Calculated properties

r2SCAN+U and HSE06 run on Zr15VO32 (space group P1) finished: highest longitudinal piezoelectric constant e = 0.46 C/m2, largest longitudinal piezoelectric charge coefficient = 1.9 pC/N, max. piezo charge constant d (shear mode) = 3.4 pC/N, absolute value of the hydrostatic piezoelectric modulus dh = 1.3 pC/N, piezoelectric voltage constant g33 maximized over crystal orientation = 10.5 mV m/N, highest electromechanical coupling constant K² (thickness mode) = 0.3 %
r²SCAN run on orthorhombic InCa₃P₃ (space group Pnma) finished: ⟨ħω_LO⟩ = 34 meV
r2SCAN + SOC run on orthorhombic CuK₂P (space group Cmcm), electrons finished: 600 K Seebeck coefficient when doped to 1e+18 carriers per cubic centimeter = -499 μV K⁻¹, 600 K Seebeck coefficient when doped to 1e+19 carriers per cubic centimeter = -304 μV K⁻¹, 600 K Seebeck coefficient when doped to 1e+20 carriers per cubic centimeter = -133 μV K⁻¹, 600 K Seebeck coefficient when doped to 1e+21 carriers per cubic centimeter = -56 μV K⁻¹
r²SCAN run on CrB-type CaSi finished: Ca RMS displacement per axis at 298 K = 0.091 Å, Si RMS displacement per axis at 298 K = 0.088 Å
r²SCAN run on β-Ga₂O₃ (space group C2/m) finished: hole Fröhlich mass = 3.9 mₑ, electron effective mass in the Fröhlich model = 0.26 mₑ
r2SCAN+U run on tetragonal Ni₂MgO₄ (space group I4₁/a) finished: rms displacement of Mg along c at 298 K = 0.071 Å, rms displacement of Mg perpendicular to c at 298 K = 0.072 Å, rms displacement of Ni along c at 298 K = 0.057 Å, rms displacement of Ni perpendicular to c at 298 K = 0.059 Å, rms displacement of O along c at 298 K = 0.071 Å, rms displacement of O perpendicular to c at 298 K = 0.073 Å
r²SCAN run on fergusonite NbYO₄ (space group C2/c), temp. 600 K finished: lattice thermal conductivity = 2.8 W/(m·K), κL (isotopically pure) = 2.8 W/(m·K), κ_lat (grain size 100 nm) = 2.5 W/(m·K), phononic thermal diffusivity = 0.90 mm²/s, isochoric volumetric heat capacity = 3.10 MJ/(m³ K), anharmonic phonon linewidth as a percentage of phonon frequency (weighted by heat capacity) = 5.1
HSE06 + SOC run on orthorhombic NiZrGe (space group Pnma) finished: intrinsic carrier concentration at room temperature = 1.5e+20 cm^-3, intrinsic carrier concentration at 600 K = 2.2e+20 cm^-3, intrinsic carrier concentration at 900 K = 3.8e+20 cm^-3
r2SCAN + SOC run on Na2UTeO7 (space group Ama2), electrons (remark: The electrons are so heavy that they may hop rather than move in bands, which the calculation assumes) finished: maximum PF/τ at room temperature = 1.4 ×10¹⁰ W/(m K² s), maximum PF/τ at 600 K = 0.99 ×10¹⁰ W/(m K² s), maximum PF/τ at 900 K = 0.91 ×10¹⁰ W/(m K² s)
r²SCAN run on MgGeTeO6 (space group P-31c) finished: formation energy relative to the convex hull = 0.0 meV per atom, cohesive energy per atom = 4.56 eV atom⁻¹, volumetric mass density = 5.47 g/cm^3, formation energy with SOC = -1.784 eV atom⁻¹
r²SCAN run on ThCr2Si2-type Co₂ScSi₂ finished: λe-ph = 0.20, relative contribution of the three lowest phonon branches to λ = 33 %, critical temperature for superconductivity = 0.00 K, superconducting Tc from anisotropic theory = 0.00 K, Sommerfeld constant γ including the electron-phonon factor (1 + λ) = 5.6 mJ/(K² mol of formula units), density of states at the Fermi level for both spins = 0.40 per eV per atom
r²SCAN run on IrF3 (space group R-3c), at 300 K finished: upper cut-off frequency enclosing 50% of the integrated spectral thermal conductivity κ(ω) for 100 nm grains = 83 1/cm, upper cut-off frequency enclosing 90% of the integrated spectral thermal conductivity κ(ω) for 100 nm grains = 152 1/cm